DFT results

aqueous [Ti(C2H8O7P2)(OH)2(H2O)2]²⁺, octahedral, singlet, ligand bound by 2 phosphoryl O, protonated at alcohol O and phosphoryl O ×4; ligand, in any protonation state: 1-hydroxyethane-1,1-diphosphonate
functional: B3LYP-D4/C-PCM with no outer waters
length of the O–H bond to the most positive H atom: 0.977 Å
zero-point energy: 541.6 kJ/mol
coordination number of titanium: 6

aqueous [Ru(NH3)5(H2O)2]⁴⁺, capped trigonal prismatic, singlet
functional: B3LYP-D4/C-PCM with no outer waters
length of the O–H bond to the most positive H atom: 0.974 Å
zero-point energy: 674.5 kJ/mol
coordination number of ruthenium: 7

aqueous [Ru(C3H3O4)(H2O)4]⁺, octahedral, singlet, ligand bound by 2 carboxyl O, protonated at carboxyl O; ligand, in any protonation state: malonate
functional: B3LYP-D4/C-PCM with no outer waters
length of the O–H bond to the most positive H atom: 0.978 Å
zero-point energy: 441.1 kJ/mol
coordination number of ruthenium: 6

[V(SO4)(H2O)5]+ (solvent: water), octahedral, triplet, ligand bound by 1 sulfuryl O; ligand, in any protonation state: sulfate
functional: B3LYP-D4/C-PCM with no outer waters
length of the O–H bond to the most positive H atom: 0.972 Å
zero-point energy: 375.2 kJ/mol
coordination number of vanadium: 6